Simulation summary

Formula	Case	Functional	Remark	Thermochemical threshold energy at 0 K [eV]
gas-phase dissociative electron attachment e⁻ + Ni(acac)2 → Ni(acac)⁻ + acac	acac: acetylacetonato	PBE0-D3(BJ)//ωB97X-D3(BJ)	not checked against measurements; a ground state's spin is unsure	3.38